Formula  Case  Functional  Remark  E(slab with both reactants co-adsorbed) − E(slab) − ΣE(isolated molecules) [eV]  Reaction energy ΔE at the most favourable site found (isolated reactants to isolated products) [eV]
amorphous SiO2 functionalized with Si-CH3 at 4.1 groups per nm²  etch step (*O)2Si(CH3)2 + HF(g) + H2O(g) → (*O)2SiF(CH3) + CH4(g) + H2O(g) (HF replacing CH3, with H2O as the proton's relay), Si center, neighbors before reaction O (1.64 Å), O (1.65 Å), C (1.84 Å) and C (1.85 Å), scission of the 1.85 Å bond, 1.45 nm² cell  rev-vdW-DF2//r2SCAN+rVV10  not checked against measurements; one patch of a glass that a learned potential made; one site of one small amorphous model  -0.95  -2.22